When TaSe3(10-1) on a SrAu2O4(100) substrate is calculated with r2SCAN+rVV10 (remark: this method failed a lab check: work of separation), the work of separation is 0.46 J/m².
We ran r2SCAN+rVV10 on Pm-3n Mo3Si(111) on R-3m Ge4As2Te7(0001) (remark: this method failed a lab check: work of separation) and found that its work of separation is 2.73 J/m².
We ran r2SCAN+rVV10 on Ca3WO6(10-1) on a NaInS2(10-14) substrate and found that its work of separation is 0.79 J/m², its shortest distance across is 2.12 Å and its interface dipole is -0.10 eV.
We ran r2SCAN+rVV10 on CoSi2(111) on a SnO(001) substrate (remark: this method failed a lab check: work of separation) and found that its work of separation is 0.82 J/m².